DFT results

Within BEEF-vdW, TaAlSi (P21/m) (+0.75% biaxial strain in the (010) plane) is found to have a calculated band-gap energy of 0.00 eV.

Sr4N2FCl (R-3m) was studied in DFT-r2SCAN, where its calculated band-gap energy equals 2.11 eV.

BaInVF6 (P3m1) (spins up-up-down) was studied in HSE12, where its calculated band-gap energy equals 3.82 eV.

Pb3GeHg2Te6 (Cmmm) was studied in DFT-r2SCAN, where its calculated band-gap energy equals 0.00 eV.

Co2PtAl4 (Imm2) was studied in r2SCAN+SOC, where its calculated band-gap energy equals 0.00 eV.

In2Al4N3As3 (P3m1) (+1.5% shear strain between [0001] and [1-100]) was studied in DFT-HSE06, where its calculated band-gap energy equals 0.00 eV.

Within DFT-HSE06, TlAuS2 (Cmcm) is found to have a calculated band-gap energy of 1.27 eV.

CdGePAs (Cc) was studied in DFT-HSE06, where its calculated band-gap energy equals 1.09 eV.

C2H4Sb4 (Cc) (at 4.5 GPa) was studied in revM06, where its calculated band-gap energy equals 1.43 eV.

NbW4Si3C8 (P3m1) was studied in BLYP, where its calculated band-gap energy equals 0.00 eV.

WAlO4 (Pmmm) was studied in DFT-r2SCAN, where its calculated band-gap energy equals 0.00 eV.

Within M06-SX, MgRuIrSn (F-43m) is found to have a calculated band-gap energy of 0.00 eV.

Within DD-RSH-CAM, Cd3STe2 (Imm2) (-2% biaxial strain in the (001) plane) is found to have a calculated band-gap energy of 1.41 eV.

Within DFT-r2SCAN, TiMnO3-II is found to have a calculated band-gap energy of 1.62 eV.

Within SG4, C2H3AgClN (P21/m) (at 1.5 GPa) is found to have a calculated band-gap energy of 3.13 eV.

Within DFT-PBEsol, MnMgGe (I4mm) is found to have a calculated band-gap energy of 0.00 eV.